Computed values

## cubic EuPd3Se4 (Pm-3n)
r²SCAN results
net magnetic moment: 0.82 μB/atom

## InAs
HSEsol results
net magnetic moment: 0.00 μB/atom

## cubic La3In5O12 (Ia-3d)
HSE06 results
net magnetic moment: 0.00 μB/atom

## orthorhombic PrFeN2 (Cmcm)
r²SCAN results
remark: 4f moments left out
net magnetic moment: 0.00 μB/atom

## orthorhombic Be2Ge5N8 (Pnma)
r²SCAN results
net magnetic moment: 0.00 μB/atom

## orthorhombic Rb2Nb3W3O14F4 (Pmm2)
optB86b-vdW results
net magnetic moment: 0.00 μB/atom

## orthorhombic TaW2B (Pmmn)
r²SCAN results
net magnetic moment: 0.00 μB/atom

## orthorhombic MgGa2SiAs4 (I2_12_12_1)
r2SCAN+rVV10 results
net magnetic moment: 0.00 μB/atom

## TiO2 (Pmmn)
B3LYP results
net magnetic moment: 0.00 μB/atom

## orthorhombic KGeH3 (Pnma)
r²SCAN results
net magnetic moment: 0.00 μB/atom

## Y2Ir3Ge5 (P4/mnc)
r²SCAN results
net magnetic moment: 0.00 μB/atom

## CrWO5 (P4/n)
r2SCAN+U results
net magnetic moment: 0.00 μB/atom

## AlSbSe3 (Cmc21)
r2SCAN+rVV10 results
net magnetic moment: 0.00 μB/atom

## CuPN2 (I-4m2)
r²SCAN results
net magnetic moment: 0.00 μB/atom

## RbKNaAlH2F4 (P42/mmc)
r²SCAN results
net magnetic moment: 0.00 μB/atom

## rhombohedral HfTi2Nb4 (R-3m)
r²SCAN results
remark: the magnetic order is undecided
net magnetic moment: 0.13 μB/atom